Calculations on AgSiTe2 (P-1, #2) with r2SCAN+rVV10 yield a formation energy from the elements of -0.06 eV/atom.
With r2SCAN, we obtain for Co2FePd2Pt (Amm2, #38) an average volume per atom of 13.4 Å³ per atom.